First-principles data

Formula  Symmetry  System  Method  Remark  Formation energy [eV]
In5PAs4  Cm  neutral In vacancy (site 2 of 5), 30-atom cell, from the pure elements  DFT (LDA)  doubtful: it includes the strain energy of another functional's geometry  3.6
YScInN3  I4mm, no. 107  neutral N vacancy (V_N) (next to 1 In, 4 Sc and 1 Y), supercell size: 30 atoms, reference: pure elements  vdW-DF-cx  doubtful: it includes the strain energy of another functional's geometry  3.2
MgZnO2  P3m1  neutral O interstitial, 36-atom cell, from the pure elements  DFT-PBE  doubtful: it includes the strain energy of another functional's geometry  2.0
Sn3Si8Ge  P31m, no. 157  neutral antisite Ge on the Si sublattice (Ge_Si) (next to 1 Ge, 2 Si and 1 Sn), supercell size: 36 atoms, reference: pure elements  DFT-PBEsol  -  -0.1
w-BN  -  neutral H in an interstitial position (H_i), supercell of 36 atoms, under boron-rich conditions  DFT-PBEsol  -  5.3
Sc2GaN3  P-3m1, no. 164  neutral N vacancy (V_N) (next to 6 Sc), -0.5% biaxial strain in the (0001) plane (cubic {111}), 24-atom supercell, referenced to the pure elements  DFT-PBE  doubtful: it includes the strain energy of another functional's geometry  4.6
BaS2  C2/c, no. 15  neutral Li in an interstitial position (Li_i), supercell of 24 atoms, under barium-rich conditions  DFT-PBEsol  doubtful: it includes the strain energy of another functional's geometry  -0.9
ordered Ga0.5Al0.5P0.5Sb0.5  Pmm2, no. 25  neutral Sb vacancy (V_Sb), supercell size: 32 atoms, reference: pure elements  PET-OMat-S (machine-learned potential)  -  1.9
AuCu3  P-6m2, no. 187  neutral Au vacancy (V_Au), supercell of 36 atoms, under gold-rich conditions  DFT-PBE  doubtful: it includes the strain energy of another functional's geometry  -0.3
MgSnP2  I-42d, no. 122  neutral P vacancy (V_P), supercell size: 32 atoms, reference: pure elements  MACE-MPA-0+D3(BJ) (machine-learned potential)  -  1.4
SnS2  Fd-3m  neutral S vacancy, 24-atom cell, S-rich  PET-OMAD-S (machine-learned potential)  -  1.6
ZnH2O2  -  neutral O vacancy (V_O) in a sheet, supercell size: 35 atoms, reference: pure elements  DFT-r2SCAN  doubtful: it includes the strain energy of another functional's geometry  3.7
ordered W0.5Mo0.5Se1.25Te0.75  Cm, no. 8  neutral antisite Te on the Se sublattice (Te_Se) (site 1 of 5), supercell size: 24 atoms, reference: pure elements  SCAN  doubtful: it includes the strain energy of another functional's geometry  0.8
NiBrI  R3m, no. 160  neutral I self-interstitial (I_i), supercell size: 24 atoms, reference: pure elements  rev-vdW-DF2  -  1.4
ordered TaW0.5Mo0.5P2  Amm2, no. 38  neutral Ta vacancy (V_Ta) (site 1 of 2), supercell size: 24 atoms, reference: pure elements  DFT-PBEsol  -  3.5
Ge3Si  P-4m2  neutral Ge-on-Si antisite, 32-atom cell, Ge-rich  DFT-PBE  -  0.0
ordered YTa0.5Nb0.5O4  C2, no. 5  neutral antisite Nb on the Y sublattice (Nb_Y) (site 1 of 2), supercell size: 24 atoms, reference: pure elements  DFT-r2SCAN  -  5.4
IrCo2NiAl4  Pmm2, no. 25  neutral antisite Co on the Ni sublattice (Co_Ni), supercell size: 32 atoms, reference: pure elements  DFT-r2SCAN  doubtful: it includes the strain energy of another functional's geometry  0.4
La5Sn3  P63/mcm, no. 193  neutral H in an interstitial position (H_i), supercell of 32 atoms, under lanthanum-rich conditions  r2SCAN+SOC  doubtful: it includes the strain energy of another functional's geometry  -1.0
chromatite (CaCrO4)  -  neutral O vacancy (V_O), supercell size: 36 atoms, reference: pure elements  DFT-PBE  -  4.1
PtSeTe  P3m1, no. 156  neutral Pt vacancy (V_Pt), supercell size: 27 atoms, reference: pure elements  DFT-PBEsol  -  2.0
Al2O3  Pbcn  neutral O vacancy (site 2 of 2), 40-atom cell, O-rich  DFT-PBE  -  6.5
GaP  R-3m, no. 166  neutral H in an interstitial position (H_i), supercell of 28 atoms, under gallium-rich conditions  SevenNet-l3i5 (machine-learned potential)  -  0.3
ordered W0.25Mo0.75SSe  P3m1, no. 156  neutral antisite Se on the Mo sublattice (Se_Mo) (next to 6 S), supercell size: 36 atoms, reference: pure elements  optB88-vdW  doubtful: it includes the strain energy of another functional's geometry  6.2